Simulation summary

formula; system; method; remark; result
non-crystalline In-Ga oxide of metal composition In:Ga = 2:1; "O atom (bonded to 4 In; to 5 In without the defect; 2.90 Å from the defect) at interstitial H (charge +1; as a hydroxyl; nearest metals In at 2.6 Å, In at 2.6 Å, In at 2.9 Å, In at 3.2 Å and Ga at 3.4 Å)"; HSE06 on r2SCAN geometries; "such values missed their lab check; a learned potential made the glass"; ¹⁷O quadrupole coupling constant (C_Q) -2.21 MHz
a-InGaZnO4 at a low density of 4.75 g/cm³; "O atom (bonded to 3 In; 3.58 Å from the defect) at interstitial H (charge -1; as H on metal; nearest metals Zn at 1.7 Å, In at 2.1 Å, Zn at 2.9 Å, In at 2.9 Å and Ga at 3.3 Å)"; HSE06 on r2SCAN geometries; "such values missed their lab check; a learned potential made the glass; usually not the lowest form at this charge"; ¹⁷O quadrupole coupling constant (C_Q) 4.88 MHz
amorphous indium gallium zinc oxide with an atomic ratio of In:Ga:Zn = 2:1:1; O atom (bonded to 1 In, 1 Ga and 2 Zn at 1.89 to 2.47 Å), quenched sample no. 6, free of defects; DFT (r2SCAN); "such values missed their lab check; a learned potential made the glass"; "¹⁷O quadrupole coupling constant (C_Q) 4.59 MHz; electric-field-gradient (EFG) asymmetry η 0.60"
amorphous indium gallium zinc oxide with an atomic ratio of In:Ga:Zn = 4:2:3; "O atom (bonded to 1 In, 1 Ga and 1 Zn; 3.91 Å from the defect) at an O vacancy holding one H (charge +1; as H on metal; the missing O was bonded to 2 In and 2 Ga; nearest metals Ga at 1.8 Å, Ga at 2.1 Å, In at 2.5 Å, In at 2.5 Å and Zn at 3.2 Å)"; LAK on r2SCAN geometries; "such values missed their lab check; a learned potential made the glass"; ¹⁷O quadrupole coupling constant (C_Q) 5.40 MHz
amorphous In-Ga-Zn oxide (In:Ga:Zn = 10:1:1); "O atom (bonded to 3 In and 1 Zn; 3.43 Å from the defect) at interstitial H (charge -1; as H on metal; nearest metals In at 1.9 Å, In at 1.9 Å, In at 2.4 Å, Zn at 2.7 Å and In at 3.0 Å)"; DFT (r2SCAN); "such values missed their lab check; a learned potential made the glass; usually not the lowest form at this charge"; "¹⁷O quadrupole coupling constant (C_Q) 1.28 MHz; electric-field-gradient (EFG) asymmetry η 0.28"
amorphous indium gallium zinc oxide with an atomic ratio of In:Ga:Zn = 5:1:3; "O atom (bonded to 4 In; 3.28 Å from the defect) at interstitial H (charge -1; as a hydroxyl; nearest metals Zn at 2.6 Å, In at 2.8 Å, In at 2.9 Å, In at 3.1 Å and In at 3.1 Å)"; HSE06 on r2SCAN geometries; "such values missed their lab check; a learned potential made the glass; metals trap two of the electrons, and in HSE06 such forms are almost never as stable as charge +1; includes a lasting rearrangement of the glass"; ¹⁷O quadrupole coupling constant (C_Q) 2.09 MHz
amorphous indium gallium zinc oxide with an atomic ratio of In:Ga:Zn = 2:2:1; "O atom (bonded to 1 In and 2 Ga; 2.03 Å from the defect) at interstitial H (charge -1; as a hydroxyl; nearest metals Ga at 2.3 Å, In at 2.7 Å, Ga at 2.9 Å, In at 2.9 Å and Ga at 2.9 Å)"; HSE06 on r2SCAN geometries; "such values missed their lab check; a learned potential made the glass; metals trap two of the electrons, and in HSE06 such forms are almost never as stable as charge +1"; ¹⁷O quadrupole coupling constant (C_Q) -3.34 MHz
non-crystalline In-Zn oxide of metal composition In:Zn = 1:1; "O atom (bonded to 1 In and 3 Zn; 3.32 Å from the defect) at interstitial H (charge -1; as H on metal; nearest metals Zn at 1.7 Å, Zn at 1.8 Å, In at 2.8 Å, Zn at 2.9 Å and Zn at 3.1 Å)"; HSE06 on r2SCAN geometries; "such values missed their lab check; a learned potential made the glass; usually not the lowest form at this charge"; ¹⁷O quadrupole coupling constant (C_Q) -1.74 MHz
amorphous Ga2O3; "O atom (bonded to 2 Ga; to 3 Ga without the defect; 1.43 Å from the defect) at interstitial H (charge -1; as a hydroxyl; nearest metals Ga at 2.5 Å, Ga at 2.6 Å, Ga at 2.6 Å, Ga at 2.7 Å and Ga at 3.0 Å)"; LAK on r2SCAN geometries; "such values missed their lab check; a learned potential made the glass; metals trap two of the electrons, and in HSE06 such forms are almost never as stable as charge +1"; ¹⁷O quadrupole coupling constant (C_Q) -5.16 MHz
amorphous indium gallium zinc oxide with an atomic ratio of In:Ga:Zn = 5:1:6; O atom (bonded to 1 In and 3 Zn at 1.97 to 2.13 Å), quenched sample no. 4, free of defects; LAK on r2SCAN geometries; "such values missed their lab check; a learned potential made the glass"; ¹⁷O quadrupole coupling constant (C_Q) 2.92 MHz
amorphous In-Zn oxide (In:Zn = 1:2); O atom (bonded to 2 In and 2 Zn at 1.94 to 2.20 Å), defect-free, quenched sample 2; HSE06 on r2SCAN geometries; "such values missed their lab check; a learned potential made the glass; the sign means little, as η is near 1"; ¹⁷O quadrupole coupling constant (C_Q) -1.40 MHz
non-crystalline In-Zn oxide of metal composition In:Zn = 5:1; O atom (bonded to 4 In at 2.13 to 2.29 Å), quenched sample no. 2, free of defects; DFT (r2SCAN); "such values missed their lab check; a learned potential made the glass; the sign means little, as η is near 1"; "¹⁷O quadrupole coupling constant (C_Q) -1.43 MHz; electric-field-gradient (EFG) asymmetry η 1"
amorphous indium gallium zinc oxide with an atomic ratio of In:Ga:Zn = 1:1:4; "O atom (bonded to 1 Ga and 2 Zn; 3.30 Å from the defect) at an O vacancy (charge 0; the missing O was bonded to 2 In and 2 Zn; nearest metals In at 1.8 Å, In at 2.2 Å, Zn at 2.4 Å, Zn at 3.0 Å and Zn at 3.4 Å)"; HSE06 on r2SCAN geometries; "such values missed their lab check; a learned potential made the glass; it may ionize in a larger cell"; ¹⁷O quadrupole coupling constant (C_Q) 3.07 MHz
amorphous In-Ga oxide (In:Ga = 3:1); "O atom (of a hydroxyl; neighbours In at 2.15 Å (which has 6 O), In at 2.19 Å (5 O); H at 0.972 Å; 0.97 Å from the defect) at interstitial H (charge -1; as a hydroxyl; nearest metals In at 2.6 Å, In at 2.6 Å, In at 3.2 Å, Ga at 3.2 Å and In at 3.3 Å)"; HSE06 on r2SCAN geometries; "such values missed their lab check; a learned potential made the glass; it may ionize in a larger cell; metals trap two of the electrons, and in HSE06 such forms are almost never as stable as charge +1"; "¹⁷O quadrupole coupling constant (C_Q) -6.78 MHz; electric-field-gradient (EFG) asymmetry η 0.52"
amorphous indium gallium zinc oxide with an atomic ratio of In:Ga:Zn = 2:1:2; O atom (bonded to 1 In and 3 Zn at 1.96 to 2.21 Å), quenched sample no. 4, free of defects; DFT (r2SCAN); "such values missed their lab check; a learned potential made the glass; the sign means little, as η is near 1"; "¹⁷O quadrupole coupling constant (C_Q) -3.43 MHz; electric-field-gradient (EFG) asymmetry η 0.92"
non-crystalline In-Ga oxide of metal composition In:Ga = 1:5; "O atom (bonded to 3 Ga; 3.82 Å from the defect) at interstitial H (charge -1; as a hydroxyl; nearest metals Ga at 2.6 Å, Ga at 2.6 Å, In at 2.8 Å, Ga at 3.1 Å and Ga at 3.1 Å)"; HSE06 on r2SCAN geometries; "such values missed their lab check; a learned potential made the glass; metals trap two of the electrons, and in HSE06 such forms are almost never as stable as charge +1"; ¹⁷O quadrupole coupling constant (C_Q) 5.66 MHz